Simulation summary

crystal; symmetry; case; method; remark; result
NiPbC2O6; R-3m; at 5 GPa; HSE; -; "unit-cell edge length a 4.903 Å; c 15.97 Å; D_calc 5.785 g/cm³; avg. NN distance r_NN 1.504 Å; shortest bond length from C to its first coordination sphere 1.276 Å; distance from C to its farthest first-shell neighbor 1.276 Å"
MnIr3Al2; P-3m1; at 10 GPa; vdW-DF-C09; -; net magnetization 0.67 μB per atom
Y-Pt-Pd-In compound YPtPdIn; P63mc; -; MACE-MPA-0 (machine-learned potential); -; "Voigt–Reuss–Hill shear modulus 38.46 GPa; aggregate Young's modulus Y (VRH) 102.6 GPa; elastic tensor component C11 160.2 GPa; elastic tensor component C12 80.62 GPa; elastic tensor component C13 73.23 GPa; elastic tensor component C33 155.4 GPa"
Ce-Au-Ga compound CeAu2Ga2; I4/mmm; -; GGA-PBEsol; -; volume per atom 19.7 Å3/atom
Ag2RuO2F4; C2/m; -; SOGGA; -; "onset of the high-absorption region (α ≥ 10/μm) 0.867 eV; R at 589 nm 47.29 %; index of refraction at 589 nm 1.948; 589 nm extinction coefficient 2.468; index of refraction at 193 nm 1.503; 193 nm extinction coefficient 0.746"
hafnium tungsten sulfide HfWS4; C2/m; -; DFT-LDA; -; volume per atom 18.0 Å3/atom
SiGeO4; I-4; +1.8% shear strain between [100] and [001]; LMBJ; -; electron effective mass m* 0.75 m_0
BeMg2Te3; Cmc21; -; r²SCAN; doubtful: two programs disagree under PBEsol; 589 nm extinction coefficient 0.000
Ti2Co6B; Fm-3m; -; MS2; -; net magnetization 0.33 μB per atom
niobium titanium molybdenum sulfide NbTiMoS6; P3m1; -1% biaxial strain in the (0001) plane; vdW-DF-C09; doubtful: the average over energy may be far from the value at the Fermi level itself, and can even change the other way; mean density of states in a window of roughly ±0.2 eV centred on E_F 0.435 states/eV per atom
GaAl4P2As3; R3m; -; HSE; -; ΔE_f -0.63 eV/atom
C4H6N4O4; R-3; -; r²SCAN+D3(BJ); -; lowest optical phonon frequency at Γ (imaginary shown as negative) 45.10 1/cm